Simulation summary

According to r²SCAN, an O atom (neighbours Ga at 1.81 Å (which has 4 O), Ga at 1.83 Å (4 O), In at 2.26 Å (3 O); 2.77 Å from the defect) at an O vacancy holding one H (charge -1; as H on metal; the missing O was bonded to 4 In; nearest metals In at 1.9 Å, In at 2.0 Å, In at 2.5 Å, In at 2.7 Å and Ga at 3.6 Å) in low-density amorphous InGaZnO₄ (5.53 g/cm³) (remark: such values missed their lab check; a learned potential made the glass; metals trap two of the electrons, and in HSE06 such forms are almost never as stable as charge +1; includes a lasting rearrangement of the glass) has a ¹⁷O quadrupole coupling constant (C_Q) of 5.73 MHz and an electric-field-gradient (EFG) asymmetry η of 0.42. At the r2SCAN+rVV10 level, the reaction O-SiMe2(NMe2)* + NH2 → O-SiMe2(NMeCH2)* + NH3 (hydrogen abstraction by a radical; following O-H* + SiMe2(NMe2)2 → O-SiMe2(NMe2)* + HNMe2; the grafted Si is bonded to one O of the surface) on α-cristobalite SiO₂(101) with single silanols (one OH per surface Si) at 4.9 per nm² (1.63 nm² cell) (remark: not checked against measurements) shows a ΔE_ads before reaction (negative if bound) of -0.11 eV, an energy of reaction between isolated reactants and isolated products of -0.60 eV, a reaction energy to the adsorbed product state, referenced to the separated reactants, before desorption of -0.76 eV and a desorption energy E_des (gaseous product) of 0.16 eV.